Computed values

BeAg2PbTe4 [I-42m] was studied in DFT-r2SCAN, where its volume equals 31.2 Å³ per atom.
ordered YPd2Al0.5Ga1.5 [Amm2] was studied in r2SCAN+rVV10, where its volume equals 18.1 Å³ per atom.
NiPt5Cu4Ga2 [C2/m] (at 12 GPa) was studied in r2SCAN+SOC, where its volume equals 12.7 Å³ per atom.
Within DFT-r2SCAN, LaAgN [P4/nmm] is found to have a volume of 18.7 Å³ per atom.